formula	symmetry	system	theory	mean linear thermal expansion from 300 K to 1600 K in dynamics under a universal potential [10⁻⁶/K]
GaCo3Sc2	P63/mmc, hexagonal	temperature: 1600	PET-OMat, by classical dynamics	15.6
Ni2BeSi	Fm-3m	temperature: 1600	PET-MAD, by classical dynamics	17.3
Fe2Mg7O9	Fm-3m, cubic	temperature: 1600	PET-OMat, by classical dynamics	18.4
ordered In0.2Al0.8N	I-4, tetragonal	temperature: 1600	PET-MAD, by classical dynamics	6.4
FePtP6	C2/m	temperature: 1600	PET-MAD, by classical dynamics	7.5
AlB2-type VB2	P6/mmm	temperature: 1600	PET-MAD, by classical dynamics	11.7
TaNi12Si3	Im-3m	temperature: 1600	PET-MAD, by classical dynamics	15.5
Al20Ga6NiNa2O41	C2/m, monoclinic	temperature: 1600	PET-OMat, by classical dynamics	10.8